At the r²SCAN+rVV10 level, one HCl molecule on freestanding N-doped porous graphene (pore of one missing six-atom ring, 6 substitutional N atoms at the rim) shows a ZPE correction to the energy of the transition state for passing through, relative to the free gas of 0.075 eV. At the r²SCAN+rVV10 level, one H₂ molecule on a freestanding h-BN monolayer with one hydrogen-passivated nanopore (a six-atom hexagon removed, 6 rim atoms, one H per rim atom) shows a ZPE correction to the energy of the transition state for passing through, relative to the free gas of 0.117 eV. At the r²SCAN+rVV10 level, a single Ne atom interacting with a perfect free-standing monolayer of 1H-MoS₂ shows a ZPE correction to the energy of the transition state for passing through, relative to the free gas of 0.064 eV.